First-principles data

[HSE06] tetragonal In4AuBa2Ge3 (space group No. 115), neutral Ge vacancy (4-fold site), 30-atom cell, chemical potentials of the pure elements (remark: doubtful: it includes the strain energy of another functional's geometry): defect formation enthalpy ΔH_f = -0.1 eV
[MACE-MPA-0 (machine-learned potential)] tetragonal FeTaTi2 (space group No. 123), neutral C interstitial, 32-atom cell, chemical potentials of the pure elements: defect formation enthalpy ΔH_f = -1.7 eV
[HSE06+D3(BJ)] HfSn3S6Se2 (space group P3m1), neutral Se-on-S antisite (site 5 of 6), 36-atom cell, from the pure elements (remark: doubtful: it includes the strain energy of another functional's geometry): defect formation enthalpy ΔH_f = 0.4 eV
[HSE06] MgBeZn2O4 (space group I-42m), neutral Be-on-Zn antisite, 40-atom cell, from the pure elements (remark: doubtful: it includes the strain energy of another functional's geometry): defect formation enthalpy ΔH_f = -2.2 eV